Simulation summary

Formula, Method, Computed band gap [eV], observed
B2 lanthanum antimonide, HSE12, 0.00, "LaSb (NaCl type, Fm-3m): band gap = 0 eV (a metal, no gap)"